Simulation summary

compound, symmetry, system, method, result
Mg3Cd2Zn3O8, No. 8, "S_O center (site 4 of 8), 1/16 substitution", r²SCAN, lattice constant a 22.58 Å; cell length b 3.365 Å; unit-cell parameter c 5.832 Å; average distance from the impurity site to the 4 nearest atoms 2.273 Å; lattice volume change on a per-atom basis 4.105 %
TiV3Rh4, No. 139, -, r²SCAN, theoretical density 9.232 g/cc; nearest-neighbor distance averaged over all atoms 2.657 Å; lattice constant a 5.536 Å; unit-cell parameter c 7.186 Å; average nearest-neighbor distance around Ti (CN = 12) 2.694 Å; average nearest-neighbor distance around V (CN = 12) 2.694 Å
TiV3Mo4Pd4, I4mm, -, HSE06, electronic density of states near the Fermi level (within about 0.4 eV) 0.490 states/eV per atom; alloy formation enthalpy from the P4/nmm parent compounds VMoPd and TiMoPd -10.38 meV atom⁻¹
CsB3H3, Fm-3m, "neutral Cs interstitial, 28-atom cell", r²SCAN, largest host-atom relaxation distance 0.761 Å